Calculated properties

## Sn₃GeO₈ [Immm], substitutional Sb on the Sn site (Sb_Sn) (site 2 of 2), 1 in 6
PBE results
lattice parameter a: 6.363 Å
lattice parameter b: 6.731 Å
unit-cell parameter c: 6.772 Å
average bond length at the dopant site (6 nearest neighbors): 2.057 Å
lattice volume change on a per-atom basis: 1.546 %

## Ge4Si3C [R3m]
r2SCAN results
lattice parameter a: 3.758 Å
unit-cell parameter c: 37.16 Å
ρ_calc: 4.239 g/cm3
mean nearest-neighbour (NN) spacing: 2.246 Å
separation of the closest pair of atoms: 2.004 Å